Calculated properties

Within ωB97M-V without VV10//ωB97X-D3(BJ), gaseous RhF2Cl (name: chlorodifluororhodium) is found to have a μ_tot of 1.66 D.
A C atom (in C8H11O2Si; bonded to H and 2 C; one of 5 alike) of reacted SiPh(OMe)3 (split into C8H11O2Si (on O) and CH3O (on Si)) on dried a-SiO2 with strained, exposed Si atoms and 1.4 free OH groups per nm² (areal coverage of 0.69 per square nanometer) was studied in r²SCAN ΔSCF on r²SCAN+rVV10 geometries (remark: not checked against measurements; one small patch, and a learned potential made the glass; the surface is metastable, as it has a lower form; other products may be lower), where its core-level C 1s binding-energy shift (relative to C bonded to H and 2 C in gaseous SiPh(OMe)3, 1.39 and 1.39 Å from its heavy neighbours) equals -0.61 eV, its initial-state part of the C 1s shift (relative to C bonded to H and 2 C in gaseous SiPh(OMe)3, 1.39 and 1.39 Å from its heavy neighbours) equals -0.02 eV and its final-state (screening) part of the C 1s shift (relative to C bonded to H and 2 C in gaseous SiPh(OMe)3, 1.39 and 1.39 Å from its heavy neighbours) equals -0.59 eV.
a free-standing HfO2 slab (parent phase: polar orthorhombic Pca21, orientation: (101), cation layers: 8) (polar c axis, coverage of 4 H2O per 36 Å² on each face) was studied in r²SCAN+rVV10 (remark: not checked against measurements; it may have no barrier to the lower form; only metastable), where its mean length of the bonds from OH to its 3 coordinating metal ions at the positive polar termination equals 2.26 Å, its avg. Bader partial charge of OH (bound to 3 cations, positive polar surface) equals -0.69 e, its mean Bader charge of H2O bound to no cations (at the polarization's positive face) equals -0.01 e, its mean metal–H2O distance for H2O bonded to 1 metal atom at the positive polar face equals 2.32 Å and its mean Bader charge on H2O bonded to 1 cation at the positive polar face equals 0.00 e.
the gas-phase ion-pair formation e⁻ + In(NEtMe)3 → In(NEtMe)2⁻ + NEtMe⁺ (rearranged) + e⁻ was studied in PBE0-D3(BJ)//ωB97X-D3(BJ) (remark: not checked against measurements), where its minimum energy thermochemically required for the reaction at 0 K equals 5.55 eV.
Within B2GP-PLYP-D3(BJ)//ωB97X-D3(BJ), the gas-phase dissociation GeH3(SMe) → GeH2(SMe) + H (remark: not checked against measurements) is found to have a bond dissociation energy D_0 of 3.35 eV.
Within PBE0-D3(BJ)//ωB97X-D3(BJ), the reaction AlH2F(g) + e⁻ → AlH2(g) + F⁻(g) (remark: not checked against measurements) is found to have a minimum energy thermochemically required for the reaction at 0 K of 3.30 eV.
The etch step (*N)2(*NH)GeF + HCl(g) → (*N)2GeClF···*NH2 (HCl adding across the Ge-N back bond (to *NH); Ge in place of the reacting Si atom) on β-Si3N4(0001) with 6.0 NH2 and 6.0 NH per nm² (1.50 nm² cell) was studied in r²SCAN+rVV10 (remark: this method missed its lab check on barriers; a higher saddle may lie on the way; a proton is already shared or passed in the adsorbed state), where its intrinsic activation barrier (referenced to the adsorbed reactants) equals 1.22 eV.
Within RPBE//rev-vdW-DF2, the reaction O2* → 2 O* on Cu(111) (remark: not checked against measurements) is found to have a ΔE of reaction with adsorbates at infinite separation of -2.35 eV.
the gas-phase reaction SiH4 → SiH3 + H was studied in ωB97M(2)//PBE0-D3(BJ) (remark: not checked against measurements), where its reaction enthalpy at 298 K equals 386.2 kJ mol⁻¹.
wurtzite AlN with Zn on 4.17% of the cation sites and Hf on 4.17% of the cation sites (stress-free, one quasi-random Al44Zn2Hf2N48 cell, single domain) was studied in DFT (PBEsol) (remark: not checked against measurements), where its piezoelectric stress coefficient e33 equals 1.70 C/m², its piezoelectric stress coefficient e31 equals -0.65 C/m², its piezoelectric stress coefficient e15 equals -0.34 C/m² and its e31,f piezoelectric coefficient of a substrate-clamped film equals -1.24 C/m².
Within r2SCAN meta-GGA, wurtzite AlN with In on 25% of the cation sites (stress-free, one quasi-random Al36In12N48 cell, single domain) (remark: the same calculation in r2SCAN+rVV10 missed its lab check) is found to have a d33 piezoelectric coefficient of 5.2 pm/V, a d31 piezoelectric coefficient of -2.3 pm/V, a d15 piezoelectric coefficient of -3.6 pm/V and an effective d33,f of a film clamped by its substrate, along c of 3.79 pm/V.
Within PBEsol on rescaled r²SCAN geometries, hydrogen trapped by the nitrogen vacancy in divanadium nitride (V2N) (space group #162) (energetically most favorable N site) (remark: not checked against measurements) is found to have a log₁₀ cv for 50% H trapping at 100 °C (cv in vacancies per host atom) of -8.7, a log₁₀ cv for 50% H trapping at 400 °C (cv in vacancies per host atom) of -5.0 and a log₁₀ cv for 50% H trapping at 800 °C (cv in vacancies per host atom) of -3.3.
Within HSE06 on r²SCAN geometries, a Zn atom (bonded to 4 O and 1 H; to 5 O without the defect; 1.86 Å from the defect) at an O vacancy holding one H (charge +1; as H on metal; the missing O was bonded to 1 In and 3 Zn; nearest metals Zn at 1.9 Å, Zn at 1.9 Å, Zn at 1.9 Å, In at 2.4 Å and Zn at 3.4 Å) in a-In–Ga–Zn–O with cation ratio In:Ga:Zn = 1:1:4 (remark: such values missed their lab check; a learned potential made the glass) is found to have a QCC C_Q for Zn-67 of 10.6 MHz.
The reaction Hf(NMe2)4 → C8H23HfN4* + H* (by C-H scission; Hf(NMe2)4 = tetrakis(dimethylamido)hafnium) at a full inhibitor layer of acetic acid (bound by AcOH → C2H3O2* + ½ H2; 6.8 per nm²), less one molecule per cell, on clean Co(0001) surface (1.47 nm² of surface per supercell) was studied in r²SCAN+rVV10 (remark: not checked against measurements; an unconfirmed saddle), where its transition-state level, with the zero of energy at the separated reactants equals 0.71 eV and its ΔE‡ (from the adsorbed state) equals 1.33 eV.
Within CCSD(T)//ωB97X-D3(BJ), dissociative electron ionisation of an isolated SiCl2(CO) molecule into SiCl(CO)⁺, atomic chlorine and 2 outgoing electrons (remark: not checked against measurements) is found to have a minimum energy thermochemically required for the reaction at 0 K of 11.29 eV.
A Mg atom (in C5H5Mg; bonded to 5 C, and to Si of the surface) of the adsorbed product of the step Si-H* + MgCp2 → Si-Mg(C5H5)* + CpH on Si(100)-(2×1), with one H on each dimer atom (coverage 0.85 per nm²) was studied in r²SCAN+rVV10 (remark: the product may have lower forms), where its shortest Mg-C bond distance equals 2.30 Å, its maximum Mg–C bond length equals 2.31 Å, its r(Mg_ads–Si_surf) equals 2.55 Å and its height above the topmost non-hydrogen atom of the adsorbate-free surface equals 2.4 Å.